MoSi2(10-11) surface reaction SiFI3* → SiI3* + F* (hexagonal crystal structure, Si-terminated slab) | harmonic transition-state theory on RPBE//rev-vdW-DF2 | log10 of the reactive sticking probability at 300 °C: -17.5
reaction Ru(C6H6)(tmm)* → Ru(CH2C(CH)CH2)(C6H6)* + H* on Ru(0001) precovered with 10.1 O per nm², 1.59 nm² cell, tmm: trimethylenemethane | harmonic transition-state theory on RPBE//rev-vdW-DF2 (remark: any barrier to entering the layer is left out; may be too fast, as any rise to the separated fragments isn't counted) | log10 of the unblocked reaction probability per gas-surface encounter at 300 °C (no blocking by the layer): -19.5
conversion of adsorbed Rh(acac)3 into adsorbed Rh(acac)2 plus adsorbed acac on Rh(111) covered beforehand with 1.3 acac per nm², 1.57 nm² cell, acac: acetylacetonate | harmonic transition-state theory on optB88-vdW//rev-vdW-DF2 (remark: the same calculation in rev-vdW-DF2 missed its lab check on clean surfaces' barriers; any barrier to entering the layer is left out; DFT didn't follow the whole path; may be too fast, as any rise to the separated fragments isn't counted; further bonds break past the saddle) | log10 of the unblocked reaction probability per gas-surface encounter at 300 °C (no blocking by the layer): -6.9
transfer of one hydrogen atom from SiH<sub>3</sub>N(CH<sub>3</sub>)<sub>2</sub>* to the surface, leaving SiH<sub>2</sub>N(CH<sub>3</sub>)<sub>2</sub>*, on CoSi(100) (Co/Si-terminated, 3.4 preadsorbed N(CH<sub>3</sub>)<sub>2</sub>/nm²), 1.17 nm² cell | harmonic transition-state theory on r²SCAN+rVV10//rev-vdW-DF2 (remark: the same calculation in rev-vdW-DF2 missed its lab check on clean surfaces' barriers; the layer rearranges into a higher form than its reference, and a lower one may exist; the slab's lower magnetic state isn't used; may be too fast, as any rise to the separated fragments isn't counted) | log10 of the unblocked reaction probability per gas-surface encounter at 300 °C (no blocking by the layer): 0.0
dissociation of adsorbed CH<sub>3</sub>CH<sub>2</sub>I into adsorbed CH<sub>3</sub>CHI and H on Ir(111) at an EtCp precoverage of 1.9 nm⁻², 1.61 nm² cell | harmonic transition-state theory on RPBE//rev-vdW-DF2 (remark: any barrier to entering the layer is left out; may be too fast, as any rise to the separated fragments isn't counted; a reactant or product has no intact minimum) | log10 of the unblocked reaction probability per gas-surface encounter at 300 °C (no blocking by the layer): -17.8
reaction MoH2Cp2* → MoH2(cyclo[CCHCHCHCH])(Cp)* + H* on Mo(110) precovered with 10.3 CO per nm², 1.75 nm² cell | harmonic transition-state theory on rev-vdW-DF2 (remark: this method missed its lab check on clean surfaces' barriers; the barrier may be far too high, as the path may not begin at the reactant's lowest pose; any barrier to entering the layer is left out; may be too fast, as any rise to the separated fragments isn't counted) | log10 of the unblocked reaction probability per gas-surface encounter at 300 °C (no blocking by the layer): 0.0
surface reaction Si<sub>2</sub>Cl<sub>6</sub>* → SiCl<sub>2</sub>SiCl<sub>3</sub>* + Cl* on silicon-terminated CoSi<sub>2</sub>(111) precovered with 3.4 acac/nm², 1.49 nm² cell, acac: acetylacetonate | harmonic transition-state theory on r²SCAN+rVV10//rev-vdW-DF2 (remark: the same calculation in rev-vdW-DF2 missed its lab check on clean surfaces' barriers; the layer has a lower arrangement that the search missed; counts from the reactant's rearranged layer; the top may be too high, as its layer is in a higher form than the reactant's; the barrier may be too low, as DFT didn't follow the whole path; may be too fast, as any rise to the separated fragments isn't counted) | log10 of the unblocked reaction probability per gas-surface encounter at 300 °C (no blocking by the layer): -17.2
AlCl3* → AlCl2* + Cl* on the Al-terminated RuAl(100) surface with 11.2 CO/nm² preadsorbed, periodic surface cell of 1.07 square nanometres | harmonic transition-state theory on RPBE//rev-vdW-DF2 (remark: the saddle has no imaginary mode on a rigid slab; the layer rearranges into a higher form than its reference, and a lower one may exist; may be too fast, as any rise to the separated fragments isn't counted) | log10 of the unblocked reaction probability per gas-surface encounter at 300 °C (no blocking by the layer): -41.8
SiCl<sub>4</sub>* → SiCl<sub>3</sub>* + Cl* on O-precovered, Si-terminated tetragonal WSi<sub>2</sub>(112) (12.1 O/nm²), 1.24 nm² cell | harmonic transition-state theory on r²SCAN+rVV10//rev-vdW-DF2 (remark: the same calculation in rev-vdW-DF2 missed its lab check on clean surfaces' barriers; the barrier may be too high, as the path starts above the reactants' lowest state; the surface itself rearranges; the layer rearranges into a higher form than its reference, and a lower one may exist; may include a further rebuilding of the surface; the barrier may be too low, as DFT didn't follow the whole path; may be too fast, as any rise to the separated fragments isn't counted) | log10 of the unblocked reaction probability per gas-surface encounter at 300 °C (no blocking by the layer): -17.1
reaction CO* → C* + O* on Al/Co-terminated CoAl(110) precovered with 6.6 AlCl per nm², 0.91 nm² cell | harmonic transition-state theory on r²SCAN+rVV10//rev-vdW-DF2 (remark: the same calculation in rev-vdW-DF2 missed its lab check on clean surfaces' barriers; any barrier to entering the layer is left out; the slab's lower magnetic state isn't used) | log10 of the unblocked reaction probability per gas-surface encounter at 300 °C (no blocking by the layer): -1.5
reaction AlH3(N(CH3)3)* → AlH2(N(CH3)3)* + H* on Al/Ir-terminated IrAl(110) precovered with 15.6 Ir per nm², 1.02 nm² cell | harmonic transition-state theory on r²SCAN+rVV10//rev-vdW-DF2 (remark: the same calculation in rev-vdW-DF2 missed its lab check on clean surfaces' barriers; may be too fast, as any rise to the separated fragments isn't counted) | log10 of the reactive sticking probability at 300 °C: 0.0
elementary step Si<sub>3</sub>H<sub>8</sub>* → SiH<sub>3</sub>SiHSiH<sub>3</sub>* + H* on the Si termination of NbSi<sub>2</sub>(10-12) at 5.2 nm⁻² I precoverage, 1.53 nm² cell | harmonic transition-state theory on RPBE//rev-vdW-DF2 (remark: the layer rearranges into a higher form than its reference, and a lower one may exist; any barrier to entering the layer is left out) | log10 of the unblocked reaction probability per gas-surface encounter at 300 °C (no blocking by the layer): -16.9